| formula | space group | case | functional | remark | result |
|---|---|---|---|---|---|
| TaB2 | P6/mmm | C migration by the interstitial mechanism | RPBE on rescaled r2SCAN geometries | not checked against measurements; the real crystal is probably full of vacancies, unlike this ideal one | 3D migration energy barrier Em without zero-point correction 0.83 eV; Em for 3D diffusion (incl. r2SCAN ZPE) 0.78 eV |
| vanadium | Im-3m | Clᵢ diffusion | r2SCAN | not checked against measurements; run without spin, though r2SCAN would give the crystal moments | 3D migration energy barrier Em without zero-point correction 0.70 eV; 3D migration energy barrier Em with zero-point correction 0.67 eV |
| MoN | Pnma | He migration by the interstitial mechanism | r2SCAN+rVV10 on rescaled r2SCAN geometries | not checked against measurements | 3D migration energy barrier Em without zero-point correction 1.74 eV; Em for 3D diffusion (incl. r2SCAN ZPE) 1.71 eV |
| vanadium disilicide | P6₂22 | Nᵢ diffusion | PBEsol on rescaled r2SCAN geometries | not checked against measurements | 3D migration energy barrier Em without zero-point correction 0.93 eV; Em for 3D diffusion (incl. r2SCAN ZPE) 0.89 eV |
| PtAl2 | Fm-3m | S migration by the interstitial mechanism, at rest S takes a site of Pt and pushes that atom out | RPBE on rescaled r2SCAN geometries | not checked against measurements; the lowest interstitial has a host atom off its site, which may take a high barrier to reach; in the undisturbed crystal it would dissolve less, bind to vacancies much more strongly and perhaps move faster | 3D migration energy barrier Em without zero-point correction 1.96 eV; Em for 3D diffusion (incl. r2SCAN ZPE) 1.97 eV |
| dititanium nitride | P4₂/mnm | Pᵢ diffusion, at rest P takes a site of N and pushes that atom out | PBEsol on rescaled r2SCAN geometries | not checked against measurements; the lowest interstitial has a host atom off its site, which may take a high barrier to reach; in the undisturbed crystal it would dissolve less, bind to vacancies more strongly and perhaps move faster; a lower path may have been missed; reaching this path from the most stable site may cost more | 3D migration energy barrier Em without zero-point correction 2.83 eV; Em for 3D diffusion (incl. r2SCAN ZPE) 2.81 eV |
| cobalt | P6₃/mmc | Fᵢ diffusion, ferromagnetic | PBEsol on rescaled RPBE geometries | not checked against measurements | 3D migration energy barrier Em without zero-point correction 0.56 eV; migration energy Em for three-dimensional diffusion including RPBE ZPE 0.55 eV |
| RuTi | Pm-3m | Oᵢ diffusion | PBEsol on rescaled r2SCAN geometries | not checked against measurements | 3D migration energy barrier Em without zero-point correction 1.78 eV; Em for 3D diffusion (incl. r2SCAN ZPE) 1.77 eV |
| Ni3Si | Pm-3m | S migration by the interstitial mechanism | RPBE on rescaled r2SCAN geometries | not checked against measurements; the small cell strains the interstitial, raising its energy; the small cell strains the saddle, raising its energy; one hop wasn't confirmed by a DFT saddle, so a barrier may be higher | 3D migration energy barrier Em without zero-point correction 0.42 eV; Em for 3D diffusion (incl. r2SCAN ZPE) 0.41 eV |
| TiAlN₂ | I4₁/amd | Heᵢ diffusion | r2SCAN | not checked against measurements | 3D migration energy barrier Em without zero-point correction 0.35 eV; 3D migration energy barrier Em with zero-point correction 0.32 eV |
| tungsten mononitride | Pm-3m | Arᵢ diffusion, at rest Ar takes a site of N and pushes that atom out | RPBE on rescaled r2SCAN geometries | not checked against measurements; the lowest interstitial has a host atom off its site, which may take a high barrier to reach; in the undisturbed crystal it would dissolve less, bind to vacancies much more strongly and perhaps move faster; the small cell strains the interstitial, raising its energy; a lower path may have been missed; reaching this path from the most stable site may cost more | 3D migration energy barrier Em without zero-point correction 3.31 eV; Em for 3D diffusion (incl. r2SCAN ZPE) 3.32 eV |
| hafnium | P6₃/mmc | Bᵢ diffusion | PBEsol on rescaled r2SCAN geometries | the same calculation in r2SCAN missed its lab check on diffusivities | 3D migration energy barrier Em without zero-point correction 1.99 eV; Em for 3D diffusion (incl. r2SCAN ZPE) 1.95 eV |
| tungsten | Pm-3n | Iᵢ diffusion | PBEsol on rescaled r2SCAN geometries | not checked against measurements; the small cell strains the interstitial, raising its energy; the small cell strains the saddle, raising its energy | 3D migration energy barrier Em without zero-point correction 0.81 eV; Em for 3D diffusion (incl. r2SCAN ZPE) 0.81 eV |
| vanadium nitride | P-6m2 | Clᵢ diffusion, at rest Cl takes a site of N and pushes that atom out | PBEsol on rescaled r2SCAN geometries | not checked against measurements; the lowest interstitial has a host atom off its site, which may take a high barrier to reach; in the undisturbed crystal it would dissolve less, bind to vacancies much more strongly and perhaps move faster; the small cell strains the interstitial, raising its energy; the small cell strains the saddle, raising its energy; a lower path may have been missed | 3D migration energy barrier Em without zero-point correction 5.03 eV; Em for 3D diffusion (incl. r2SCAN ZPE) 5.01 eV |
| Ta4N3 | I4/mmm | C migration by the interstitial mechanism, on the way C takes a site of N and pushes that atom out | r2SCAN | not checked against measurements; a lower path may have been missed | 3D migration energy barrier Em without zero-point correction 4.60 eV; 3D migration energy barrier Em with zero-point correction 4.58 eV |
| diniobium nitride | P-31m | Clᵢ diffusion, at rest Cl takes a site of N and pushes that atom out | r2SCAN+rVV10 on rescaled r2SCAN geometries | not checked against measurements; the lowest interstitial has a host atom off its site, which may take a high barrier to reach; in the undisturbed crystal it would dissolve less, bind to vacancies more strongly and perhaps move faster; the small cell strains the saddle, raising its energy; reaching this path from the most stable site may cost more | 3D migration energy barrier Em without zero-point correction 2.78 eV; Em for 3D diffusion (incl. r2SCAN ZPE) 2.77 eV |
| Ta2N | P-31m | B migration by the interstitial mechanism, at rest B takes a site of N and pushes that atom out | RPBE on rescaled r2SCAN geometries | not checked against measurements; the lowest interstitial has a host atom off its site, which may take a high barrier to reach; in the undisturbed crystal it would dissolve less, bind to vacancies more strongly and perhaps move faster; reaching this path from the most stable site may cost more | 3D migration energy barrier Em without zero-point correction 3.40 eV; Em for 3D diffusion (incl. r2SCAN ZPE) 3.34 eV |
| palladium | Fm-3m | Iᵢ diffusion | r2SCAN+rVV10 on rescaled r2SCAN geometries | not checked against measurements; run without spin, though r2SCAN would give the crystal moments; the small cell strains the interstitial, raising its energy; the small cell strains the saddle, raising its energy | 3D migration energy barrier Em without zero-point correction 0.55 eV; Em for 3D diffusion (incl. r2SCAN ZPE) 0.54 eV |
| zirconium nitride | Fm-3m | Heᵢ diffusion | r2SCAN | not checked against measurements | 3D migration energy barrier Em without zero-point correction 1.05 eV; 3D migration energy barrier Em with zero-point correction 1.03 eV |
| Ta2C | P-3m1 | O migration by the interstitial mechanism | RPBE on rescaled r2SCAN geometries | not checked against measurements | 3D migration energy barrier Em without zero-point correction 4.33 eV; Em for 3D diffusion (incl. r2SCAN ZPE) 4.27 eV |
| Ti₂AlC | P6₃/mmc | Arᵢ diffusion, on the way Ar takes a site of Al and pushes that atom out | r2SCAN | not checked against measurements; one hop wasn't confirmed by a DFT saddle, so a barrier may be higher; a lower path may have been missed | 3D migration energy barrier Em without zero-point correction 6.04 eV; 3D migration energy barrier Em with zero-point correction 6.05 eV |
| platinum | Fm-3m | Iᵢ diffusion, on the way I takes a site of Pt and pushes that atom out | r2SCAN | not checked against measurements; run without spin, though r2SCAN would give the crystal moments; the small cell strains the interstitial, raising its energy; the small cell strains the saddle, raising its energy | 3D migration energy barrier Em without zero-point correction 0.49 eV; 3D migration energy barrier Em with zero-point correction 0.48 eV |
| rhenium | P6₃/mmc | Cᵢ diffusion | r2SCAN | this method missed its lab check on diffusivities | 3D migration energy barrier Em without zero-point correction 2.87 eV; 3D migration energy barrier Em with zero-point correction 2.82 eV |